Calculated properties

With HISS, we obtain for a Si vacancy near the interface of HfO2/SiO2 on Si0.75Ge0.25(001) strained to Si (1.7 Å into the Si0.75Ge0.25 from interface 1, the upper (001) face of Si0.75Ge0.25 against SiO2, at a site bonded to 1 Ge + 3 Si, Fermi level at the VBM of Si0.75Ge0.25, against Si) (remark: one site in one model; not checked against measurements) a formation energy (q = +1) of 3.83 eV. Calculations on the gas-phase dissociation GeMe2(OMe)2⁺ → GeMe(OMe)2⁺ + CH3 with ωB97M-V//ωB97X-D3(BJ) (remark: not checked against measurements) yield a dissociation energy at 0 K of 1.02 eV.